DFT results

Within r2SCAN ΔSCF, an O atom (neighbours Ga at 1.87 Å (which has 3 O), Zn at 2.04 Å (4 O), In at 2.18 Å (5 O), In at 2.29 Å (6 O); 3.25 Å from the defect) at an O vacancy (charge 0; the missing O was bonded to 1 In and 2 Ga; nearest metals Ga at 1.7 Å, In at 2.0 Å, Ga at 2.1 Å, Ga at 3.0 Å and Zn at 3.3 Å) in amorphous InGaZnO4 quenched at 270 K/ps (remark: not checked against measurements; a learned potential made the glass) is found to have an O 1s core-level binding energy shift relative to the O average in the defect-free film of -0.48 eV.